Calculated properties

With CCSD(T)//ωB97X-D3(BJ), we obtain for the Si(CF3)Cl + Cl channel of gas-phase Si(CF3)Cl2 dissociation (remark: not checked against measurements) a bond dissociation energy at 0 K of 3.16 eV.
Calculations on the BH(SiH3) + H channel of gas-phase BH2(SiH3) dissociation with CCSD(T)//ωB97X-D3(BJ) (remark: not checked against measurements) yield a bond dissociation energy at 0 K of 4.29 eV.
With ωB97M-V//ωB97X-D3(BJ), we obtain for the gas-phase dissociation furan → C4H3O (SMILES [c]1ccoc1) + H (remark: not checked against measurements) a bond dissociation energy at 0 K of 5.17 eV.
Calculations on the gas-phase dissociation IrBr(CO)3 → Ir(CO)3 + Br with PBE0-D3(BJ)//ωB97X-D3(BJ) (remark: not checked against measurements) yield a bond dissociation energy at 0 K of 3.47 eV.
Calculations on the dissociation of gaseous IF into I and F atoms with CCSD(T)//ωB97X-D3(BJ) (remark: not checked against measurements) yield a bond dissociation energy at 0 K of 2.71 eV.
With PBE0-D3(BJ)//ωB97X-D3(BJ), we obtain for the gas-phase dissociation GeH2(OH) → GeH2 + OH (remark: not checked against measurements) a bond dissociation energy at 0 K of 3.16 eV.
With r²SCAN-D4//ωB97X-D3(BJ), we obtain for the gas-phase dissociation ZrCl3(OCH2CF3) → ZrCl2(OCH2CF3) + Cl (remark: not checked against measurements) a bond dissociation energy at 0 K of 5.00 eV.
With CCSD(T)//ωB97X-D3(BJ), we obtain for the NCl + O channel of gas-phase ClNO dissociation (remark: not checked against measurements) a bond dissociation energy at 0 K of 5.26 eV.
With CCSD(T)//ωB97X-D3(BJ), we obtain for the CF3CHOH + H channel of gas-phase CF3CH2OH dissociation (parent molecule: 2,2,2-trifluoroethanol) (remark: not checked against measurements) a bond dissociation energy at 0 K of 4.11 eV.
Calculations on the gas-phase dissociation B(SiH3)Cl2 → B(SiH3)Cl + Cl with ωB97M-V//ωB97X-D3(BJ) (remark: not checked against measurements) yield a bond dissociation energy at 0 K of 5.13 eV.
Calculations on the gas-phase dissociation WO(NH2)2 → WO(NH2) + NH2 with B2GP-PLYP-D3(BJ)//ωB97X-D3(BJ) (remark: not checked against measurements) yield a bond dissociation energy at 0 K of 4.73 eV.
Calculations on the gas-phase dissociation Ru(allyl)Br(CO)2 → Ru(allyl)Br(CO) + CO with B2GP-PLYP-D3(BJ)//ωB97X-D3(BJ) (remark: not checked against measurements) yield a bond dissociation energy at 0 K of 1.21 eV.